compound & symmetry & method & result \\
\hline
BaLuCo₄O₇ & Pna2₁ & r2SCAN+U shifted to the HSE06 gap & refractive index for 589 nm light polarised parallel to the a-axis 2.33; refractive index for 589 nm light polarised parallel to the b-axis 2.17; index of refraction along c at a wavelength of 589 nm 2.27 \\
Cs2SnI3Cl & Immm & r2SCAN+rVV10 shifted to the HSE06 gap & refractive index for 589 nm light polarised parallel to the a-axis 2.14; refractive index for 589 nm light polarised parallel to the b-axis 2.46; index of refraction along c at a wavelength of 589 nm 2.20 \\
LiScAs₂O₇ & C2 & r2SCAN shifted to the HSE06 gap & RI at 589 nm (vibration direction 13° from a) 1.75; 589 nm refractive index for polarization 27° off the c-axis 1.78; refractive index for 589 nm light polarised parallel to the b-axis 1.79 \\
parakeldyshite (Na₂ZrSi₂O₇) & - & r2SCAN shifted to the HSE06 gap & n(589 nm) at 23° from the b axis 1.67; 589 nm refractive index for polarization 21° off the c-axis 1.69; RI at 589 nm (vibration direction 32° from a) 1.72 \\
Cs₂MgCl₄ & Pnma & r2SCAN+rVV10 shifted to the HSE06 gap & refractive index for 589 nm light polarised parallel to the a-axis 1.64; refractive index for 589 nm light polarised parallel to the b-axis 1.62; index of refraction along c at a wavelength of 589 nm 1.62 \\
K₄BaH₆ & Cmcm & r2SCAN shifted to the HSE06 gap & refractive index for 589 nm light polarised parallel to the a-axis 1.72; refractive index for 589 nm light polarised parallel to the b-axis 1.70; index of refraction along c at a wavelength of 589 nm 1.69 \\
CaY2Te4 & P2/m & r2SCAN+rVV10 shifted to the HSE06 gap & 589 nm refractive index for polarization 30° off the c-axis 2.97; refractive index for 589 nm light polarised parallel to the b-axis 3.19; RI at 589 nm (vibration direction 12° from a) 3.32 \\
CsAuNpTe₃ & Cmcm & r2SCAN+rVV10 shifted to the HSE06 gap & refractive index for 589 nm light polarised parallel to the a-axis 3.35; refractive index for 589 nm light polarised parallel to the b-axis 2.74; index of refraction along c at a wavelength of 589 nm 3.07 \\
C19H17ClO & P21 & r2SCAN+rVV10 shifted to the HSE06 gap & refractive index for 589 nm light polarised parallel to the b-axis 1.83; RI at 589 nm (vibration direction 10° from a) 1.85; n(589 nm) nearly ⊥ ab 1.96 \\
FrTlCuF₆ & Imma & r2SCAN shifted to the HSE06 gap & refractive index for 589 nm light polarised parallel to the a-axis 1.65; refractive index for 589 nm light polarised parallel to the b-axis 1.59; index of refraction along c at a wavelength of 589 nm 1.62 \\
SrSn₃Te₄ & Cmmm & r2SCAN+rVV10 shifted to the HSE06 gap & refractive index for 589 nm light polarised parallel to the a-axis 4.99; refractive index for 589 nm light polarised parallel to the b-axis 4.25; index of refraction along c at a wavelength of 589 nm 5.22 \\
CuFeI₄ & I4̄ & r2SCAN+U+rVV10 shifted to the HSE06 gap & n⊥c (λ = 589 nm) 3.01; index of refraction along c at a wavelength of 589 nm 4.39 \\
W₂SeS₃ & Pm & r2SCAN+rVV10 shifted to the HSE06 gap & RI (λ = 589 nm, ⊥ ab plane) 3.04; refractive index for 589 nm light polarised parallel to the b-axis 4.31; refractive index for 589 nm light polarised parallel to the a-axis 4.33 \\
La₂MgMoO₆ & P1̄ & r2SCAN+U shifted to the HSE06 gap & RI at 589 nm (vibration direction 30° from a) 2.22; 589 nm refractive index for polarization 22° off the c-axis 2.29; n(589 nm) at 26° from the b axis 2.33 \\
Cs2Cu(SeO4)2 & P-1 & r2SCAN shifted to the HSE06 gap & 589 nm refractive index for polarization 32° off the c-axis 1.55; n(589 nm) at 16° from the b axis 1.62; RI at 589 nm (vibration direction 31° from a) 1.63 \\
indium thiobromide (InSBr) & P3m1 & r2SCAN+rVV10 shifted to the HSE06 gap & n⊥c (λ = 589 nm) 2.41; index of refraction along c at a wavelength of 589 nm 2.32 \\